Simulation summary

a learned potential (on structures that it relaxed and DFT didn't) run on MgHfO3 [R-3, no. 148], ion: H, by: interstitial, directions: 3 finished: 3D migration barrier of interstitial H (machine-learning potential) = 0.682 eV
a learned potential (on structures that it relaxed and DFT didn't) run on La3Al5O12 garnet, ion: H, by: interstitial, directions: 3 finished: 3D migration barrier of interstitial H (machine-learning potential) = 0.445 eV
a learned potential (on structures that it relaxed and DFT didn't) run on AlVO3 [R-3, no. 148], ion: H, by: interstitial, directions: 3 finished: 3D migration barrier of interstitial H (machine-learning potential) = 0.748 eV
a learned potential (on structures that it relaxed and DFT didn't) run on Y2O2(O2) [C2/m, no. 12], ion: H, by: interstitial, directions: 3 finished: 3D migration barrier of interstitial H (machine-learning potential) = 1.218 eV